{"compound": "wurtzite CdS", "space_group": "P63mc", "system": "In on Cd's site", "method": "r2SCAN+rVV10 with HSE06 band edges", "remark": "this method missed its lab check", "maximum stable charge state [e]": 1, "lowest stable net charge [e]": 0.00}
{"compound": "gallium antimonide-I", "system": "Cr_Ga defect", "method": "r2SCAN+rVV10 with HSE06 band edges", "remark": "a further charge may be stable; this method missed its lab check", "maximum stable charge state [e]": 0.00, "lowest stable net charge [e]": -1}
{"compound": "3C-silicon carbide", "system": "Mo_i defect", "method": "DD-RSH-CAM", "remark": "a lower state may be missing; a further charge may be stable; a charge may not be stable; this method missed its lab check", "maximum stable charge state [e]": 4}
{"compound": "2H-MoS2", "space_group": "P63/mmc", "system": "interstitial Fe", "method": "DD-RSH-CAM", "remark": "a lower state may be missing; a further charge may be stable; this method missed its lab check", "maximum stable charge state [e]": 2, "lowest stable net charge [e]": -1}
{"compound": "β-Si3N4", "space_group": "P63/m", "system": "interstitial Ti", "method": "DD-RSH-CAM", "remark": "a lower state may be missing; the carriers may be the host's own; a charge may not be stable; a further charge may be stable; this method missed its lab check", "maximum stable charge state [e]": 3, "lowest stable net charge [e]": -4}
{"compound": "ordered Sc0.125Al0.875N", "space_group": "Cm", "system": "Ni_Al defect, atomically ordered alloy, substitution at the 2a Wyckoff site, 4 neighbouring N atoms, average site–N distance 1.91 Å", "method": "r2SCAN with HSE06 band edges", "remark": "the carriers may be the host's own; a charge may not be stable; this method missed its lab check", "maximum stable charge state [e]": 2}
{"compound": "zinc-blende InSb", "space_group": "F-43m", "system": "interstitial Si", "method": "r2SCAN+rVV10 with HSE06 band edges", "remark": "a lower state may be missing; this method missed its lab check", "maximum stable charge state [e]": 2, "lowest stable net charge [e]": 0.00}
{"compound": "zinc-blende Ge0.5Si0.5", "space_group": "F-43m", "system": "Ta_Ge defect", "method": "r2SCAN with HSE06 band edges", "remark": "a charge may not be stable", "maximum stable charge state [e]": 1}
{"compound": "rutile germania", "space_group": "P4_2/mnm", "system": "As_i defect", "method": "DFT-HSE06", "remark": "a lower state may be missing; the guest may have taken a host atom's site; this method missed its lab check", "maximum stable charge state [e]": 5}
{"compound": "t-zirconium dioxide", "system": "B_O defect", "method": "DFT-HSE06", "maximum stable charge state [e]": 5, "lowest stable net charge [e]": -3}
{"compound": "ordered Ge0.25Si0.75", "space_group": "P-4m2", "system": "B_Ge defect, alloy with an ordered atomic arrangement", "method": "r2SCAN with HSE06 band edges", "remark": "this method missed its lab check", "maximum stable charge state [e]": 0.00, "lowest stable net charge [e]": -1}
{"compound": "LiNbO3-type lithium tantalate", "system": "N_i defect", "method": "DFT-HSE06", "remark": "a lower state may be missing; a further charge may be stable; this method missed its lab check", "maximum stable charge state [e]": 3, "lowest stable net charge [e]": -3}
{"compound": "B-tantala", "system": "Na_i defect", "method": "DFT-HSE06", "remark": "a lower state may be missing; a further charge may be stable; this method missed its lab check", "maximum stable charge state [e]": 1, "lowest stable net charge [e]": 0.00}
{"compound": "ordered Ga0.125Al0.875N", "space_group": "Cm", "system": "Si_Ga defect, alloy with an ordered atomic arrangement", "method": "DD-RSH-CAM", "remark": "this method missed its lab check", "maximum stable charge state [e]": 1, "lowest stable net charge [e]": 0.00}
{"compound": "zinc-blende gallium(III) arsenide", "space_group": "F-43m", "system": "Re_Ga defect", "method": "DFT-HSE06", "maximum stable charge state [e]": 1, "lowest stable net charge [e]": 0.00}
{"compound": "hexagonal boron nitride", "system": "Au_i defect", "method": "r2SCAN+rVV10 with HSE06 band edges", "remark": "a lower state may be missing", "maximum stable charge state [e]": 1, "lowest stable net charge [e]": -1}
{"compound": "B-niobium(V) oxide", "space_group": "C2/c", "system": "B_i defect", "method": "r2SCAN with HSE06 band edges", "remark": "a lower state may be missing; a further charge may be stable", "maximum stable charge state [e]": 3, "lowest stable net charge [e]": 1}
{"compound": "rutile titania", "space_group": "P4_2/mnm", "system": "Ce_Ti defect", "method": "DD-RSH-CAM", "remark": "not checked against measurements", "maximum stable charge state [e]": 2, "lowest stable net charge [e]": 0.00}
{"compound": "CuAu-I Ga0.5Al0.5As", "system": "Na_Al defect, alloy with an ordered atomic arrangement", "method": "DFT-HSE06", "remark": "a further charge may be stable", "maximum stable charge state [e]": 0.00, "lowest stable net charge [e]": -2}
{"compound": "ferroelectric LiNbO3", "space_group": "R3c", "system": "Zn on Nb's site", "method": "DFT-HSE06", "remark": "a charge may not be stable; the carriers may be the host's own; a further charge may be stable", "maximum stable charge state [e]": 3}
{"compound": "YAG (yttrium aluminum garnet)", "system": "B_Al defect, at the 24d position, 4 × O at ⟨d⟩ = 1.77 Å", "method": "r2SCAN with HSE06 band edges", "maximum stable charge state [e]": 2, "lowest stable net charge [e]": 0.00}
{"compound": "α-calcium fluoride", "system": "As_F defect", "method": "r2SCAN with HSE06 band edges", "remark": "a further charge may be stable", "maximum stable charge state [e]": 4, "lowest stable net charge [e]": -2}
{"compound": "zinc-blende ZnSe", "system": "Al_Zn defect", "method": "DFT-HSE06", "remark": "this method missed its lab check", "maximum stable charge state [e]": 1, "lowest stable net charge [e]": 0.00}
{"compound": "monoclinic hafnia", "space_group": "P2_1/c", "system": "Cu_i defect", "method": "DD-RSH-CAM", "remark": "a lower state may be missing; this method missed its lab check", "maximum stable charge state [e]": 3, "lowest stable net charge [e]": -1}
{"compound": "GeAsSe", "space_group": "Pnna", "system": "Cl_i defect", "method": "DD-RSH-CAM", "remark": "a lower state may be missing; this method missed its lab check", "maximum stable charge state [e]": 1, "lowest stable net charge [e]": -1}
{"compound": "anosovite-type tantalum(V) nitride", "system": "Na_Ta defect, substitutional on Wyckoff letter c (multiplicity 4), nitrogen coordination number 6, mean neighbour distance 2.08 Å", "method": "r2SCAN with HSE06 band edges", "remark": "a charge may not be stable; a further charge may be stable", "maximum stable charge state [e]": 0.00, "lowest stable net charge [e]": -4}
{"compound": "AlSb", "space_group": "F-43m", "system": "interstitial Co", "method": "DD-RSH-CAM", "remark": "a lower state may be missing; a further charge may be stable; this method missed its lab check", "maximum stable charge state [e]": 1, "lowest stable net charge [e]": 0.00}
{"compound": "zinc-blende aluminum arsenide", "system": "N_i defect", "method": "r2SCAN with HSE06 band edges", "remark": "a lower state may be missing", "maximum stable charge state [e]": 1, "lowest stable net charge [e]": -3}
{"compound": "monoclinic arsenic tritelluride", "system": "H_Te defect, at the 4i position with 3 As nearest neighbours at 2.80 Å on average", "method": "DFT-HSE06", "remark": "a lower state may be missing; a charge may not be stable; a further charge may be stable; this method missed its lab check", "maximum stable charge state [e]": 1, "lowest stable net charge [e]": -1}
{"compound": "zinc-blende indium(III) phosphide", "system": "Cr_In defect", "method": "r2SCAN+rVV10 with HSE06 band edges", "remark": "this method missed its lab check", "maximum stable charge state [e]": 1, "lowest stable net charge [e]": -1}
{"compound": "diamond cubic silicon", "space_group": "Fd-3m", "system": "F_Si defect", "method": "DFT-HSE06", "maximum stable charge state [e]": 1, "lowest stable net charge [e]": -1}
{"compound": "tungstenite (tungsten disulphide)", "space_group": "P6_3/mmc", "system": "Al_W defect", "method": "r2SCAN+rVV10 with HSE06 band edges", "remark": "a lower state may be missing; this method missed its lab check", "maximum stable charge state [e]": 0.00}